First-principles data

We ran B3LYP-D4/C-PCM with no outer waters on aqueous [CoCl2(H2O)4]⁺ (octahedral, singlet) (remark: a closed shell was kept, though an open one is lower) and found that its bond length d(Co-Cl) is 2.251 Å, its minimum Co–O(H2O) bond distance is 1.930 Å and its max. cobalt–water bond length r(Co–Ow) is 1.936 Å.